With r2SCAN+U, we obtain for Fe3AlO6 (space group Ia-3) a bulk elastic modulus of 208 GPa.
Calculations on Mn1 Ru7 Si8 (space group R3) with DFT-r2SCAN yield a bulk elastic modulus of 217 GPa.
Calculations on B2 C1 Ti2 (space group P63/mmc) with DFT-r2SCAN yield a bulk elastic modulus of 255 GPa.
Calculations on Mg4Se3S (space group R3m) with r2SCAN+rVV10 yield a bulk elastic modulus of 53 GPa.
Calculations on Ba1 Ca2 O48 V18 (space group P-1) with r2SCAN+U yield a bulk elastic modulus of 40 GPa.
With DFT-r2SCAN, we obtain for C1 Co1 Fe2 Nb3 (space group Fd-3m) a bulk elastic modulus of 200 GPa.
Calculations on Mn1 Pd8 (space group I4/mmm) with DFT-r2SCAN yield a bulk elastic modulus of 175 GPa.
With r2SCAN+rVV10, we obtain for B9 Bi2 S9 (space group P-1) a bulk elastic modulus of 44 GPa.